Calculated properties

Calculations on a vacancy on the In sublattice next to Zn substituting for In in cubic In$_{2}$O$_{3}$ (In sites with 6 O ligands, mean bond length 2.18 Å, and 6 O ligands, mean bond length 2.19 Å, net spin moment 4 μB when the charge is +2 and 3 μB when it is +1) with r2SCAN (remark: the same atoms are lower as another defect; the spin is unsure; one charge would lose its carrier to a band; the host also self-traps holes; such barriers missed their lab check, and real ones can be far lower) yield a classical barrier for hole capture at charge state +1 (configuration-coordinate diagram) of 0.18 eV.